With r2SCAN+rVV10 with HSE06 band edges, we obtain for Fm-3m KCl(110) on I-42d CuInSe2(101) a valence band discontinuity ΔEv (positive if higher in KCl) of -3.08 eV and a conduction band discontinuity ΔEc (positive if higher in KCl) of 2.77 eV.

With r2SCAN+rVV10, we obtain for Ag2Cr2O7 [P-1] a bulk modulus B of 54 GPa.

With r2SCAN+rVV10 with HSE06 band edges, we obtain for a vertical YOI/W0.5Mo0.5Te2 heterostructure of monolayers a conduction band discontinuity ΔEc (positive if higher in YOI) of 1.19 eV.

With r2SCAN+rVV10, we obtain for tetragonal AlGaAs2(112) [zincblende (110)] with an orthorhombic Hf3AlN(001) overlayer (remark: this method failed a lab check: work of separation) an interfacial work of separation of 2.01 J/m2.

With r2SCAN+rVV10, we obtain for hexagonal AuSn(10-10) with a body-centered cubic Li(110) overlayer, fit 4 an interfacial work of separation of 1.98 J/m2, a minimum interfacial distance of 2.47 angstrom and a contact potential difference V_CPD of -1.01 eV.

Calculations on monoclinic InNbO4(010) with an orthorhombic BeSiN2(010) overlayer with r2SCAN+rVV10 yield an interfacial work of separation of 2.50 J/m2, a minimum interfacial distance of 1.65 angstrom and an interface dipole potential of 0.575 eV.

With r2SCAN with HSE06 band edges, we obtain for La on GaP(110) (remark: this method failed a lab check: a barrier's change between two contacts on one III–V crystal; this method failed a lab check: a barrier's change between two nitrides or other such compounds on Si or Ge) an n-type Schottky barrier of 0.986 eV and a p-type Schottky barrier of 1.25 eV.

Calculations on rhombohedral InGaZnO4(11-20) with a NaCl-type TbTe(100) overlayer with r2SCAN+rVV10 yield a minimum interfacial distance of 1.99 angstrom and an interface dipole potential of -0.628 eV.

With r2SCAN+rVV10, we obtain for the HfO2(100) (polar orthorhombic hafnia structure)/RuAl(110) interface (remark: this method failed a lab check: a work of adhesion's change between two substrates) an interfacial work of separation of 1.70 J/m2, a work of adhesion (lesser of the work of separation and twice the metal surface energy) of 1.70 J/m2 and an equilibrium wetting angle θeq of 112 degrees.

Calculations on F-43m BP(110) on P4/nmm LaOF(100) with r2SCAN+rVV10 yield an interfacial work of separation of 0.334 J/m2, a minimum interfacial distance of 3.16 angstrom and an interface dipole potential of 0.467 eV.

Calculations on tetragonal CoPt(001) with a tetragonal YSi2(103) overlayer with r2SCAN+rVV10 yield an interfacial work of separation of 4.04 J/m2, a minimum interfacial distance of 2.34 angstrom and a contact potential difference V_CPD of -0.937 eV.

Calculations on antifluorite Na2Te(110) with an orthorhombic Ca2Si(011) overlayer with r2SCAN+rVV10 yield an interfacial work of separation of 0.854 J/m2, a minimum interfacial distance of 2.89 angstrom and an interface dipole potential of -0.0849 eV.

With r2SCAN+rVV10, we obtain for hexagonal Ru(0001) with a cubic V3Ge(100) overlayer, fit 3 an interfacial work of separation of 4.93 J/m2, a minimum interfacial distance of 2.49 angstrom and a contact potential difference V_CPD of -0.929 eV.

Calculations on a TcTi/ZrO2 gate stack with r2SCAN with HSE06 band edges (remark: a learned potential made the glass; doubtful) yield a p-type Schottky barrier of 3.95 eV.

Calculations on cubic Lu2Ti2O7(110) with a cubic NiAl(110) overlayer with r2SCAN+rVV10 (remark: this method failed a lab check: work of separation) yield an interfacial work of separation of 0.852 J/m2.

With r2SCAN+rVV10, we obtain for hexagonal GaN(10-10) with a SiO2(001) (P41212) overlayer a minimum interfacial distance of 1.76 angstrom and an interface dipole potential of 0.504 eV.

With r2SCAN+rVV10, we obtain for cubic TiPtGe(110) with a cubic MgTe2(110) overlayer an interfacial work of separation of 1.96 J/m2, a minimum interfacial distance of 2.72 angstrom and an interface dipole potential of 0.577 eV.

With revTPSS, we obtain for tetragonal Zr3Sb [I-4] a density of 7.21 g/cc and a total density of states (TDOS) at EF of 0.73 per eV per atom.

Calculations on the orthorhombic Sr3As4(110)/cubic BaSnO3(100) interface with r2SCAN+rVV10 with HSE06 band edges yield a valence band discontinuity ΔEv (positive if higher in Sr3As4) of 2.84 eV and a conduction band discontinuity ΔEc (positive if higher in Sr3As4) of 1.39 eV.

Calculations on monoclinic La2SiO5(100) with an antifluorite Ir2P(111) overlayer with r2SCAN+rVV10 (remark: this method failed a lab check: work of separation) yield an interfacial work of separation of 1.12 J/m2.

Calculations on orthorhombic NiSi(001) with a hexagonal VB2(10-11) overlayer with r2SCAN+rVV10 yield an interfacial work of separation of 2.90 J/m2, a minimum interfacial distance of 2.04 angstrom and a contact potential difference V_CPD of 0.109 eV.

With r2SCAN+rVV10, we obtain for I41/a CaMoO4(001) on Cmcm Ca3VN3(100) an interfacial work of separation of 0.663 J/m2, a minimum interfacial distance of 2.43 angstrom and an interface dipole potential of 1.76 eV.

With r2SCAN+rVV10 with HSE06 band edges, we obtain for the rhombohedral CuFeO2(01-12)/defect chalcopyrite ZnIn2Se4(100) interface a valence band discontinuity ΔEv (positive if higher in CuFeO2) of 0.616 eV and a conduction band discontinuity ΔEc (positive if higher in CuFeO2) of 0.515 eV.

With r2SCAN+rVV10, we obtain for F-43m BeTe(110) on Pm-3m BaSnO3(100), fit 2 an interfacial work of separation of 1.19 J/m2, a minimum interfacial distance of 1.52 angstrom and an interface dipole potential of 1.20 eV.